{"formula": "Bi2 In9 Sn1", "sg": "P4/mmm", "xc": "PBEsol", "electronic density of states near the Fermi level (within about 0.4 eV) [states/eV per atom]": 0.521}
{"formula": "In7 Pd3", "sg": "Im-3m", "case": "Bi_{Pd}, 1 of 12 replaced", "xc": "r2SCAN+D3(BJ)-ATM+SOC", "electronic density of states near the Fermi level (within about 0.4 eV) [states/eV per atom]": 0.276}
{"formula": "ε-dititanium nitride", "sg": "P4_2/mnm", "case": "Hf_{Ti}, 6.25% Hf doping", "xc": "r²SCAN", "electronic density of states near the Fermi level (within about 0.4 eV) [states/eV per atom]": 0.468}
{"formula": "Np4SO3", "sg": "Pm-3m", "case": "Se substituting for S, 1 in 4", "xc": "PBEsol", "remark": "doubtful", "electronic density of states near the Fermi level (within about 0.4 eV) [states/eV per atom]": 2.118, "spin polarization near EF [%]": 74.36}
{"formula": "Ba1 Mn2 Sn2", "sg": "I4/mmm", "case": "Sn_{Mn}×, supercell of 25 atoms", "xc": "r²SCAN", "electronic density of states near the Fermi level (within about 0.4 eV) [states/eV per atom]": 0.410, "spin polarization near EF [%]": -3.00, "total magnetic moment per cell [μB]": 4.522, "maximum atom-resolved spin moment [μB]": 4.261}
{"formula": "Ag5Cu2", "sg": "C2/m", "case": "neutral Ag interstitial, 35-atom cell", "xc": "HSE12s", "electronic density of states near the Fermi level (within about 0.4 eV) [states/eV per atom]": 0.234}
{"formula": "C4 Hf2 Mo1 N4 Zr5", "sg": "Fmm2", "case": "short dopant–dopant distance", "xc": "r²SCAN", "electronic density of states near the Fermi level (within about 0.4 eV) [states/eV per atom]": 0.252}
{"formula": "WTiSiC3", "sg": "P3m1", "case": "Ge substituting for C (next to 1 Ti and 3 W), 1 in 12", "xc": "r2SCAN+SOC", "electronic density of states near the Fermi level (within about 0.4 eV) [states/eV per atom]": 0.312}
{"formula": "BaSrGa2Al2", "sg": "P4mm", "case": "Li substituting for Ga (site 1 of 2), 1 in 8", "xc": "PBEsol", "electronic density of states near the Fermi level (within about 0.4 eV) [states/eV per atom]": 0.441}
{"formula": "Al1 Au2 Pd2", "sg": "I4/mmm", "xc": "r2SCAN+D3(BJ)", "electronic density of states near the Fermi level (within about 0.4 eV) [states/eV per atom]": 0.289}
{"formula": "Ga3 Pd2 Y2", "sg": "C2/m", "case": "V_{Pd}×, supercell of 28 atoms", "xc": "vdW-DF-C09", "electronic density of states near the Fermi level (within about 0.4 eV) [states/eV per atom]": 0.599}
{"formula": "Al2 As3 In6 N4 P1", "sg": "Cm", "xc": "r²SCAN", "electronic density of states near the Fermi level (within about 0.4 eV) [states/eV per atom]": 0.048, "ΔE_mix vs. Pm In3AlN2As2 and Pm In3AlN2P2 [meV/atom]": 0.023}
{"formula": "Ag5 Au7", "sg": "C2/m", "xc": "r2SCAN+D3(BJ)+SOC", "electronic density of states near the Fermi level (within about 0.4 eV) [states/eV per atom]": 0.266}
{"formula": "NiSi", "sg": "Pmmn", "xc": "HSE06", "electronic density of states near the Fermi level (within about 0.4 eV) [states/eV per atom]": 0.209}
{"formula": "S3 Sc1 U1", "sg": "Cmcm", "case": "Sb_{S} (site 1 of 2), 16.7% Sb doping", "xc": "vdW-DF2", "electronic density of states near the Fermi level (within about 0.4 eV) [states/eV per atom]": 0.828, "spin polarization near EF [%]": 67.53, "total magnetic moment per cell [μB]": 4.576, "maximum atom-resolved spin moment [μB]": 2.225}
{"formula": "Al3 Co1 Ga1 Ru1 Sc3", "sg": "P-6", "xc": "r²SCAN", "electronic density of states near the Fermi level (within about 0.4 eV) [states/eV per atom]": 0.528, "ΔE_mix vs. P-6 Sc3RuCoGa4 and P-6 Sc3RuCoAl4 [meV/atom]": -40.82}
{"formula": "Co1 P2 W1", "sg": "P6_3/mmc", "case": "Cu_{Co}, 1 of 8 replaced", "xc": "r²SCAN", "electronic density of states near the Fermi level (within about 0.4 eV) [states/eV per atom]": 0.355}
{"formula": "Au3InGaSn", "sg": "P21/m", "case": "neutral Sn-on-Ga antisite, 24-atom cell", "xc": "PBEsol", "electronic density of states near the Fermi level (within about 0.4 eV) [states/eV per atom]": 0.338}
{"formula": "P1 Sc1 Ti1", "sg": "P4/nmm", "xc": "r²SCAN", "electronic density of states near the Fermi level (within about 0.4 eV) [states/eV per atom]": 0.749}
{"formula": "1T-silicon ditelluride", "xc": "LDA", "electronic density of states near the Fermi level (within about 0.4 eV) [states/eV per atom]": 0.482}
{"formula": "Cr2 Ga1 Se8 V2", "sg": "Imm2", "xc": "HSE06", "electronic density of states near the Fermi level (within about 0.4 eV) [states/eV per atom]": 0.097, "spin polarization near EF [%]": 98.39, "maximum atom-resolved spin moment [μB]": 3.116}
{"formula": "Al3 Co1 Sc3 Sn2", "sg": "P31m", "xc": "optB88-vdW", "electronic density of states near the Fermi level (within about 0.4 eV) [states/eV per atom]": 0.475}
{"formula": "Mg1 S8 Ti4", "sg": "R-3m", "case": "Se_{S} (4-fold site), 12.5% Se doping", "xc": "r2SCAN-L", "electronic density of states near the Fermi level (within about 0.4 eV) [states/eV per atom]": 0.530}
{"formula": "Bi1 Fe1 O4", "sg": "Cmmm", "xc": "PBEsol", "electronic density of states near the Fermi level (within about 0.4 eV) [states/eV per atom]": 0.453, "spin polarization near EF [%]": -42.21, "maximum atom-resolved spin moment [μB]": 2.186}